DFT results

| compound | space group | case | functional | calculated direct band gap [eV] | experiment |
|---|---|---|---|---|---|
| MgZnRh4O8 | F-43m | - | DFT (PBEsol) | 0.717 | - |
| 4H-SiC | P6$_3$mc, no. 186 | under uniaxial strain of -2% in the [0001] direction | DFT (PBEsol) | 3.278 | unstrained SiC (cubic, F-43m): smallest direct gap = 6.0 eV (300 K) |
| CsKNiF6 | F-43m | on the lattice of CsRbNiF6 | PBE+U | 2.632 | - |
| ScInNP | P3m1, no. 156 | - | GW (G0W0@LDA) | 1.752 | - |